compound & space group & system & method & result & experiment \\
\hline
Cu$_{2}$GaFeO$_{4}$ & P$\bar{6}$m2 & +0.75% shear, axes [1$\bar{1}$00] and [0001] & PBEsol+DMFT & calculated E$_{gap}$ 1.6 eV & CuGa0.5Fe0.5O2 (alloy, delafossite, R-3m): optical gap 3.4 eV (film, direct) \\
SrAg$_{2}$Ga$_{3}$ & P6/mmm & - & r²SCAN & average DOS within approximately ±0.2 eV of the Fermi level 0.264 states/eV per atom & - \\